Simulation summary

PBEsol predicts that Ba3Sc2Bi4 intermetallic (No. 12) (+1.5% isotropic strain within the (100) plane) (remark: doubtful: the gap is so narrow that the bands may be inverted) has a conduction-band effective mass of 0.68 m_e.
MACE-MPA-0 (machine-learned potential) gives Zn2Hg2SSe2Te (Amm2) a lowest ω_opt(Γ) (< 0 if imaginary) of 19.85 cm⁻¹.
PBE0 predicts that Al4GeSb2Se (No. 121) has a V/N of 26.5 Å³/atom.
HSE06+D3 gives C24H14N2O2Te2 (No. 14) (remark: doubtful) a hole eff. mass (directional harmonic avg.) of 4.396 m_e.
PET-MAD-S 1.6 (machine-learned potential) predicts that B2 RhAl (No. 221) (-1% isotropic strain within the (110) plane) has a V/N of 13.1 Å³/atom.
vdW-DF-cx predicts that Ba2HfOS3 (No. 71) has a lowest ω_opt(Γ) (< 0 if imaginary) of -29.49 cm⁻¹.
rVV10 gives iron iodide (FeI3) (No. 148) (remark: doubtful) an E_f of -0.46 eV per atom.
r²SCAN gives Ba2Si3O8 (No. 4) ((001) in-plane biaxial strain of +1.5%, no out-of-plane cell relaxation) (remark: without LO-TO splitting) a highest Γ-point phonon frequency of 1156 cm⁻¹.
LDA predicts that Hf6MnAsP (No. 174) (moments aligned ferromagnetically) has an electronic DOS in a window of about ±0.4 eV centered on the Fermi energy of 0.828 states/eV per atom and a spin polarization around the Fermi energy of -0.15 %.
WC gives Mg2HfZrRh2Ga2 (No. 115) (ordered P-4m2 structure with 67% unlike-atom pairs) an electronic DOS in a window of about ±0.4 eV centered on the Fermi energy of 0.551 states/eV per atom.
rVV10 predicts that C7H4BrNS (No. 4) (external pressure of 3 GPa) has a V/N of 10.7 Å³/atom.
PBEsol predicts that CrPt12Zn3 intermetallic (No. 123) has a lattice constant a of 3.869 Å, a lattice parameter c of 15.47 Å, a calculated density of 18.56 g cm⁻³ and an avg. NN distance rNN of 2.717 Å.
SevenNet-l3i5 (machine-learned potential) gives scandium palladium antimonide (Sc2PdSb3) (No. 115) (-1.5% isotropic strain within the (001) plane) (remark: doubtful: it relaxed to a cell whose proportions differ from the given one's by over 8%) a V/N of 22.3 Å³/atom.
LDA gives Cs2TlCl5 (I4mm) (+1.5% uniaxial strain along [110], other dimensions held) a conduction-band effective mass of 0.47 m_e.
HSE06 gives MoNiAg2Al6 (Amm2) (-3% uniaxial strain along [100]) an electronic DOS in a window of about ±0.2 eV centered on the Fermi energy of 0.224 states/eV per atom, a ΔE vs. the undeformed cell of 6.291 meV/atom and an applied uniaxial stress (σ > 0 for tension) of -4.205 GPa.
MGGAC gives Au2CdSiS3Te (No. 8) a computed direct band gap of 1.296 eV.